Simulation summary

monoclinic HfO2 [P21/c], Co on Hf's site, net spin 2 μB at charge +1 and 3 μB at charge 0, in a metastable form at charge 0 / r²SCAN (remark: the same atoms are lower as another defect; the spin is unsure; this method missed its lab check) / charge-state transition level (1+/0) referenced to the VBM 0.40 eV / charge-state transition level (1+/0) under the CBM 4.19 eV
low-density non-crystalline InGaZnO$_{4}$ (mass density 4.75 g/cm³), O atom (bonded to 3 In and 1 Ga at 2.03 to 2.31 Å), defect-free, quenched sample 7 / HSE06 on r2SCAN geometries (remark: such values missed their lab check; a learned potential made the glass) / C_Q (e²qQ/h) of ¹⁷O -3.51 MHz